Compound & Space group & System & Functional & Remark & Result \\
\hline
monoclinic zirconium(IV) oxide & P2$_{1}$/c & nearest-neighbor V$_{\mathrm{O}}$–Ti$_{\mathrm{Zr}}$ pair, charge 0, spin 1, on the O site with 3 Zr at a mean 2.09 Å, about C1 symmetry, nucleus: O with 4 Zr at 2.10 to 2.28 Å, 4.92 Å from the atom with the most spin & HSE06 hybrid DFT & - & a$_{iso}$(¹⁷O) -2.91 MHz; ¹⁷O dipolar hyperfine coupling T (A∥ = a$_{iso}$ + 2T) -0.58 MHz; Voronoi atomic spin population ρ 0.008 electrons; s-orbital spin population in the atom's PAW sphere 0.001 electrons; l = 1 component of the spin population in the atom's PAW sphere 0.004 electrons \\
monoclinic hafnium(IV) oxide & - & nearest-neighbor Si$_{\mathrm{Hf}}$–S$_{\mathrm{O}}$ pair, charge +1, spin 1/2, on the O site with 4 Hf at a mean 2.20 Å, about C1 symmetry, nucleus: O with 3 Hf at 2.03 to 2.15 Å, 3.14 Å from the atom with the most spin & HSE06 hybrid DFT & this charge is never the stable one & a$_{iso}$(¹⁷O) -6.18 MHz; ¹⁷O dipolar hyperfine coupling T (A∥ = a$_{iso}$ + 2T) -3.91 MHz; ¹⁷O nuclear quadrupole coupling e²Qq/h -0.65 MHz; η$_{EFG}$ 0.57; Voronoi atomic spin population ρ 0.027 electrons; s-orbital spin population in the atom's PAW sphere 0.001 electrons \\
α-Al2O3 & R-3c & Cl on O's site next to La on Al's site, charge 0, spin 1/2, about C1 symmetry, nucleus: O with 4 Al at 1.86 to 2.09 Å and 1 La at 2.81 Å, 2.81 Å from the atom with the most spin & PBEsol on HSE06 geometries & this charge is never the stable one & a$_{iso}$(¹⁷O) -67.9 MHz; ¹⁷O dipolar hyperfine coupling T (A∥ = a$_{iso}$ + 2T) -2.12 MHz; ¹⁷O nuclear quadrupole coupling e²Qq/h 1.20 MHz; Voronoi atomic spin population ρ 0.033 electrons \\
alpha-quartz silicon(IV) oxide & - & nearest-neighbor Cu$_{\mathrm{i}}$–S$_{\mathrm{O}}$ pair, charge 0, spin 1/2, about C1 symmetry, nucleus: O with 2 Si at 1.64 Å and 1 Cu at 2.15 Å, 2.15 Å from the atom with the most spin & r²SCAN on HSE06 geometries & this charge is never the stable one; in a test radical the isotropic part was over 25% off the all-electron value & a$_{iso}$(¹⁷O) -15.3 MHz; ¹⁷O dipolar hyperfine coupling T (A∥ = a$_{iso}$ + 2T) -1.75 MHz \\